First-principles data

orthorhombic SrCeScO4 (Cmc21)
functional: r2SCAN+U shifted to the HSE06 gap
onset of direct absorption at 1 per μm: 3.99 eV
theoretical onset above band gap: 0.06 eV
onset of direct absorption at 10 per μm: 6.38 eV
direct absorption at 589 nm: 0.00 per μm
efficiency of an ideal solar cell 0.5 μm thick by direct absorption: 0.0 %

ScIr2Zn (P4/mmm)
functional: r2SCAN
absorption of a small sphere in water (400 to 700 nm): 16 μm²/μm³
absorption of a small sphere in water (700 to 1350 nm): 7.4 μm²/μm³

triclinic PbC4NH5S2 (P-1)
functional: r2SCAN shifted to the HSE06 gap
onset of direct absorption at 1 per μm: 3.15 eV
theoretical onset above band gap: 0.22 eV
onset of direct absorption at 10 per μm: 3.29 eV
direct absorption at 589 nm: 0.00 per μm
efficiency of an ideal solar cell 0.5 μm thick by direct absorption: 2.8 %

orthorhombic Na2LiTlCl4 (Cmcm)
functional: r2SCAN+rVV10
energy above hull: 27 meV/atom
cohesive energy: 3.32 eV/atom
density: 3.52 g/cm³
formation energy with spin-orbit coupling: -1.858 eV/atom